DFT results

We ran TPSS on AgMo (R-3m) (remark: doubtful: it includes the strain energy of another functional's geometry) and found that its relative total energy (Pmma phase taken as zero) is 10.61 meV/atom.

When MnFe (R-3m) is calculated with revTPSS (remark: not the ground state; doubtful: it includes the strain energy of another functional's geometry), the relative total energy (Pmma phase taken as zero) is 91.93 meV/atom.

When CuMo (Pnma) is calculated with hybrid DFT (HSE06) (remark: doubtful: it includes the strain energy of another functional's geometry), the relative total energy (Pmma phase taken as zero) is 9.38 meV/atom.

We ran MACE-MPA-0 (machine-learned potential) on CrRh (Pm-3m) and found that its relative total energy (Pmma phase taken as zero) is 172.7 meV/atom.